Simulation summary

Task: estimate the r2SCAN + T-matrix and Boltzmann transport result for the Li_i defect in zinc-blende SiC (defects of charge +1 at 1×10²⁰ cm⁻³, 300 K, single-mode relaxation time approximation, no scattering by free electrons or holes) (remark: this method missed its lab check on dopants that give free carriers; the defect's scattering is probably a little low; may not be converged in the phonon mesh).
Answer: frequency below which phonons contribute 50% of κ_L 4.5 THz and phonon MFP at 50% thermal conductivity accumulation 770 nm